First-principles data

DFT-PBE predicts that the point defect N(O) in rutile HfO2 (1 in 16) has an energy of substitution of 5.36 eV. revPBE+D3(BJ) gives a sheet of CdCl2 [R-3m] (1 layer) an ionization potential (IP) of 7.92 eV. MACE-MPA-0 (machine-learned potential) gives a neutral V-on-Te antisite (next to 3 Mo) in MoVTe4 [P-6m2] (24-atom cell, from the pure elements) (remark: doubtful: it includes the strain energy of another functional's geometry) a formation energy E_f of 2.54 eV. DFT-PBE predicts that the (001) face of intermetallic MnFe2Co2 [C2/m] (9.1 Å film) has a surface formation energy of 2.50 J/m2. DFT-PBEsol gives a neutral Ge vacancy in Mg2SnGeO6 [R3] (40-atom cell, from the pure elements) a formation energy E_f of 11.65 eV. DFT-PBE predicts that the neutral point defect V(O) (next to 1 Ti) in barium titanium tin oxide (Ba2TiSnO6) [Amm2] (30-atom cell, from the pure elements) (remark: doubtful: it includes the strain energy of another functional's geometry) has a formation energy E_f of 5.38 eV. WC gives a (110) film of Nb (about 12 Å thick, with Ta for the outermost Nb) a near-Fermi-level density of states (DOS, window half-width ≈ 0.2 eV) of 1.558 states/eV per atom. SCAN predicts that Bi substituting for Sn in SnSe2 [I41/amd] (1 in 8) (remark: doubtful: it includes the strain energy of another functional's geometry) has an energy of substitution of 0.96 eV.